First-principles data

[HSEsol] wurtzite GaN (space group P63mc), Ag on Ga's site, in its lowest form at each charge (remark: not checked against measurements): lowest principal value of the force dipole tensor at defect charge q = 0 (positive when it dilates the crystal) = 7.4 eV, intermediate eigenvalue of the elastic dipole tensor in charge state 0 (positive for lattice expansion) = 7.4 eV, elastic dipole tensor, max. principal value (q = 0, > 0 for expansion) = 12.0 eV
[HSE06] 4H-SiC, nearest-neighbor H_i–H_i pair, in its lowest form at each charge (remark: not checked against measurements): lowest principal value of the force dipole tensor at defect charge q = 0 (positive when it dilates the crystal) = 5.2 eV, intermediate eigenvalue of the elastic dipole tensor in charge state 0 (positive for lattice expansion) = 7.0 eV, elastic dipole tensor, max. principal value (q = 0, > 0 for expansion) = 7.0 eV
[PBEsol] 2H-AlN, Cl_i defect, in the lowest form on its migration path (remark: not checked against measurements): lowest eigenvalue of the elastic dipole tensor in charge state +1, with the Fermi level at the VBM (positive for lattice expansion) = 9.7 eV, middle principal elastic dipole moment at charge +1, Fermi level at VBM (sign convention: positive expands the crystal) = 15.7 eV, P_1 in the +1 charge state for E_F = E_v (elastic dipole principal values ordered P_1 ≥ P_2 ≥ P_3, positive for dilatation of the crystal) = 34.4 eV
[r²SCAN] baddeleyite-type HfO2, nearest-neighbor F_i–H_i pair, in its lowest form at each charge (remark: not checked against measurements): lowest principal value of the force dipole tensor at defect charge q = 0 (positive when it dilates the crystal) = 0.8 eV, intermediate eigenvalue of the elastic dipole tensor in charge state 0 (positive for lattice expansion) = 7.7 eV, elastic dipole tensor, max. principal value (q = 0, > 0 for expansion) = 10.2 eV
[DD-r²SCAN] Si-I, Cd_Si defect, in its lowest form at each charge (remark: the spin is unsure): lowest principal value of the force dipole tensor at defect charge q = 0 (positive when it dilates the crystal) = 3.6 eV, intermediate eigenvalue of the elastic dipole tensor in charge state 0 (positive for lattice expansion) = 3.6 eV, elastic dipole tensor, max. principal value (q = 0, > 0 for expansion) = 11.7 eV
[HSE06] alpha-Al2O3, nearest-neighbor C_O–V_O pair, in its lowest form at each charge (remark: not checked against measurements): lowest eigenvalue of the elastic dipole tensor in charge state +2, with the Fermi level at the VBM (positive for lattice expansion) = -0.8 eV, middle principal elastic dipole moment at charge +2, Fermi level at VBM (sign convention: positive expands the crystal) = 6.0 eV, P_1 in the +2 charge state for E_F = E_v (elastic dipole principal values ordered P_1 ≥ P_2 ≥ P_3, positive for dilatation of the crystal) = 15.8 eV
[DD-r²SCAN] baddeleyite (ZrO2), nearest-neighbor F_i–H_i pair, in its lowest form at each charge (remark: the supercell may bias an open shell's anisotropy; not checked against measurements): lowest eigenvalue of the elastic dipole tensor in charge state +1, with the Fermi level at the VBM (positive for lattice expansion) = -1.7 eV, middle principal elastic dipole moment at charge +1, Fermi level at VBM (sign convention: positive expands the crystal) = 2.9 eV, P_1 in the +1 charge state for E_F = E_v (elastic dipole principal values ordered P_1 ≥ P_2 ≥ P_3, positive for dilatation of the crystal) = 8.6 eV
[r²SCAN] cubic C (space group #227), nearest-neighbor As_C–V_C pair, in its lowest form at each charge: lowest eigenvalue of the elastic dipole tensor in charge state +1, with the Fermi level at the VBM (positive for lattice expansion) = -14.7 eV, middle principal elastic dipole moment at charge +1, Fermi level at VBM (sign convention: positive expands the crystal) = 30.3 eV, P_1 in the +1 charge state for E_F = E_v (elastic dipole principal values ordered P_1 ≥ P_2 ≥ P_3, positive for dilatation of the crystal) = 30.3 eV
[HSE06] beta-Si3N4, nearest-neighbor Si_N–V_N pair, in its lowest form at each charge (remark: not checked against measurements): lowest principal value of the force dipole tensor at defect charge q = 0 (positive when it dilates the crystal) = -2.3 eV, intermediate eigenvalue of the elastic dipole tensor in charge state 0 (positive for lattice expansion) = 21.7 eV, elastic dipole tensor, max. principal value (q = 0, > 0 for expansion) = 36.8 eV
[DD-r²SCAN] c-In2O3, nearest-neighbor Al_In–H_i pair, in its lowest form at each charge (remark: not checked against measurements): lowest eigenvalue of the elastic dipole tensor in charge state +1, with the Fermi level at the VBM (positive for lattice expansion) = -11.1 eV, middle principal elastic dipole moment at charge +1, Fermi level at VBM (sign convention: positive expands the crystal) = -9.5 eV, P_1 in the +1 charge state for E_F = E_v (elastic dipole principal values ordered P_1 ≥ P_2 ≥ P_3, positive for dilatation of the crystal) = -7.0 eV
[DD-r²SCAN] alpha-quartz SiO2 (space group P3221), C on Si's site next to F on O's site, in its lowest form at each charge (remark: not checked against measurements): lowest eigenvalue of the elastic dipole tensor in charge state +1, with the Fermi level at the VBM (positive for lattice expansion) = -7.7 eV, middle principal elastic dipole moment at charge +1, Fermi level at VBM (sign convention: positive expands the crystal) = -6.2 eV, P_1 in the +1 charge state for E_F = E_v (elastic dipole principal values ordered P_1 ≥ P_2 ≥ P_3, positive for dilatation of the crystal) = 1.4 eV